First-principles data

[r2SCAN] Zr2Si3 (space group #59), (113) facet: γ_surf = 1.63 J/m2
[r2SCAN] Be2Ac2O5 (space group #15), (11-2) facet (remark: may be polar): γ_surf = 1.18 J/m2
[r2SCAN+rVV10] rhombohedral bismuth triiodide, (0001) facet: γ_surf = 0.10 J/m2
[r2SCAN] Ga2BP3N8 (space group #146), (3-1-21) facet (remark: may be polar): γ_surf = 1.95 J/m2
[r2SCAN] ZnTlCsSiTe4 (space group #15), (11-2) facet: γ_surf = 0.13 J/m2
[r2SCAN] Mn4AlSi3 (space group R3), (10-14) surface: γ_surf = 1.90 J/m2
[r2SCAN] Ni8MgCa3O16 (space group #6), (30-2) facet: γ_surf = 1.44 J/m2
[r2SCAN] HfZnN2 (space group #156), (01-11) facet (remark: may be polar): γ_surf = 1.71 J/m2
[r2SCAN] PaNb3O6 (space group R-3), (10-11) surface: γ_surf = 0.88 J/m2
[r2SCAN+rVV10] In2Ag3TlS6 (space group #21), (401) facet: γ_surf = 0.55 J/m2
[r2SCAN+rVV10] CsGeTe2 (space group #14), (001) facet: γ_surf = 0.29 J/m2
[r2SCAN+rVV10] Hg3SeS2 (space group #136), (201) facet: γ_surf = 0.23 J/m2
[r2SCAN] Sc4SbS2 (space group #63), (131) facet: γ_surf = 0.98 J/m2
[r2SCAN+rVV10] Pd2Pt (space group P-3m1), (0001) surface: γ_surf = 1.98 J/m2
[r2SCAN] GeSi (space group R-3m), (11-26) surface: γ_surf = 1.27 J/m2
[r2SCAN+rVV10] orthorhombic ZnGeN2 (space group Pna21), (010) surface: γ_surf = 2.10 J/m2
[r2SCAN+rVV10] SnCu2CaGeTe4 (space group #1), (110) facet: γ_surf = 0.43 J/m2
[r2SCAN] phosphorus oxynitride (PON) (space group #29), (010) facet: γ_surf = 0.03 J/m2
[r2SCAN] FeAl3 (space group P42/mnm), (112) surface, no spin (remark: may be polar): γ_surf = 1.98 J/m2
[r2SCAN] AlBO3 (space group C2/c), (20-1) surface: γ_surf = 1.24 J/m2
[r2SCAN] Co16Zr3Lu5 (space group #115), (110) facet: γ_surf = 2.08 J/m2
[r2SCAN] Ba3Al6Si2O16 (space group C2), (11-1) surface: γ_surf = 1.27 J/m2
[r2SCAN] WTc (space group P42/mmc), (111) surface: γ_surf = 3.24 J/m2
[r2SCAN+rVV10] nitryl fluoride (NO2F) (space group #36), (112) facet (remark: may be polar): γ_surf = 0.22 J/m2
[r2SCAN] Y2Ca3C10 (space group #71), (130) facet: γ_surf = 0.78 J/m2
[r2SCAN+rVV10] InTlCs2As2 (space group #72), (110) facet (remark: perhaps lowered by a distortion): γ_surf = 0.27 J/m2
[r2SCAN] K2NaFeF6 (space group Fm-3m), (110) surface: γ_surf = 0.50 J/m2
[r2SCAN+rVV10] Sr3GeO (space group #62), (121) facet: γ_surf = 0.80 J/m2
[r2SCAN+rVV10] TaTe5 (space group Cmcm), (021) surface (remark: perhaps lowered by a distortion): γ_surf = 0.22 J/m2
[r2SCAN] B5P5H20F4 (space group #1), (111) facet (remark: may be polar): γ_surf = 0.38 J/m2
[r2SCAN+rVV10] Mg8Cs2Te9 (space group #221), (111) facet: γ_surf = 0.33 J/m2
[PBEsol] Ga6ON5 (space group #156), (0001) facet: γ_surf = 0.39 J/m2